DFT results

compound & case & method & remark & result \\
\hline
near-interface V_O, SiO2 on the polar faces of Al0.25Ga0.75N & 3.0 Å into the amorphous SiO2 from interface 1, the metal face, (0001), of Al0.25Ga0.75N against SiO2, total charge 0, reaction: Si-Si + H2 → Si-H + H-Si & RPBE & one path at one site in one model; not checked against measurements & IS energy referenced to the separated reactants, neutral site and gas-phase H2 0.86 eV; transition-state energy relative to the isolated neutral site and gas-phase H2 1.54 eV; EFS − E(site⁰) − E(H2, gas) -0.02 eV \\
regular Al-O bond near the interface of Al2O3 on GaN(0001) & 1.1 Å into the amorphous Al2O3 from interface 2, the N face, (000-1), of GaN against Al2O3, total charge 0, reaction: Al-O + H2 → Al-H + H-O & HISS & one path at one site in one model; not checked against measurements & IS energy referenced to the separated reactants, neutral site and gas-phase H2 0.75 eV; transition-state energy relative to the isolated neutral site and gas-phase H2 2.44 eV; EFS − E(site⁰) − E(H2, gas) 2.04 eV \\
regular Al-O bond near the interface of Al2SiO5 on GaN(0001) & 1.4 Å into the amorphous Al2SiO5 from interface 1, the Ga face, (0001), of GaN against Al2SiO5, total charge 0, reaction: Al-O + H2 → Al-H + H-O & r2SCAN & one path at one site in one model; the bonds that change differ from those named; not checked against measurements & IS energy referenced to the separated reactants, neutral site and gas-phase H2 0.59 eV; transition-state energy relative to the isolated neutral site and gas-phase H2 3.21 eV; EFS − E(site⁰) − E(H2, gas) 2.64 eV \\
V_O near the SiO2/Si(001) interface, model 3 & 0.9 Å into the Si from interface 1, total charge 0, reaction: Si-Si + H2 → Si-H + H-Si & HISS & one path at one site in one model; not checked against measurements & IS energy referenced to the separated reactants, neutral site and gas-phase H2 0.13 eV; transition-state energy relative to the isolated neutral site and gas-phase H2 1.70 eV; EFS − E(site⁰) − E(H2, gas) -0.62 eV \\
O vacancy in the interfacial region of orthorhombic HfO2(100) on amorphous SiO2 & 1.8 Å into the orthorhombic HfO2 from interface 1, total charge 0, reaction: the O vacancy + H2 → 2 H on its cations & HISS & one path at one site in one model; an end point may not be fully relaxed; not checked against measurements & IS energy referenced to the separated reactants, neutral site and gas-phase H2 0.09 eV \\
regular Ga-O bond near the interface of Al2O3 on Al0.25Ga0.75N(0001) & 0.1 Å into the amorphous Al2O3 from interface 1, the Ga face, (0001), of Al0.25Ga0.75N against Al2O3, total charge 0, reaction: Ga-O + H2 → Ga-H + H-O & HSE06 & one path at one site in one model; not checked against measurements & IS energy referenced to the separated reactants, neutral site and gas-phase H2 1.79 eV; transition-state energy relative to the isolated neutral site and gas-phase H2 2.67 eV; EFS − E(site⁰) − E(H2, gas) 2.20 eV \\
near-interface V_O, SiO2 on the polar faces of GaN & 2.8 Å into the amorphous SiO2 from interface 2, the N face, (000-1), of GaN against SiO2, total charge 0, reaction: Si-Si + H2 → Si-H + H-Si & r2SCAN & one path at one site in one model; not checked against measurements & IS energy referenced to the separated reactants, neutral site and gas-phase H2 -0.01 eV; transition-state energy relative to the isolated neutral site and gas-phase H2 1.10 eV; EFS − E(site⁰) − E(H2, gas) -1.68 eV \\